Simulation summary

Mo(110) [Im-3m] grown on ErAuSn(110) [F-43m] was studied in r2SCAN+rVV10, where its shortest interatomic distance across the interface equals 2.74 angstrom and its interfacial dipole equals 0.70 eV.
ErSb(100) [Fm-3m] grown on ZrS2(0001) [P-3m1] was studied in r2SCAN+rVV10, where its shortest interatomic distance across the interface equals 2.84 angstrom and its interfacial dipole equals -1.27 eV.
Within r2SCAN+rVV10, YB6(110) [Pm-3m] grown on BaSrTi2O6(100) [I4mm] [perovskite (110)] is found to have a shortest interatomic distance across the interface of 1.38 angstrom and an interfacial dipole of 1.33 eV.
Within r2SCAN+rVV10, V(110) [Im-3m] grown on MgGeO3(11-1) [C2/c] is found to have a shortest interatomic distance across the interface of 1.97 angstrom and an interfacial dipole of 1.00 eV.
Within r2SCAN+rVV10, NbB(111) [Cmcm] grown on Th3P4(110) [I-43d] is found to have a shortest interatomic distance across the interface of 1.97 angstrom and an interfacial dipole of 0.05 eV.
RhTe(10-10) [P6_3/mmc] grown on Sr2Ta2O7(010) [Cmcm] was studied in r2SCAN+rVV10, where its shortest interatomic distance across the interface equals 3.48 angstrom and its interfacial dipole equals -0.18 eV.
Ti(10-11) [P6_3/mmc] grown on MgO2H2(0001) [P-3m1] was studied in r2SCAN+rVV10, where its shortest interatomic distance across the interface equals 2.10 angstrom and its interfacial dipole equals 3.85 eV.
Within r2SCAN+rVV10, PdCoO2(0001) [R-3m] grown on FeSi2(201) [Cmce] is found to have a shortest interatomic distance across the interface of 2.24 angstrom and an interfacial dipole of -0.30 eV.